Formula & Space group & System & Functional & sum of H atomic spin populations [electrons] & sum of O atomic spin populations [electrons] & sum of Ta atomic spin populations [electrons] & sum of Zr atomic spin populations [electrons] \\
\hline
monoclinic ZrO₂ & P2₁/c & Hᵢ–Ta(Zr) pair, charge state -1, total spin 1/2, approximate point group C1 & HSE06 & 0.00 & 0.22 & 0.68 & 0.09 \\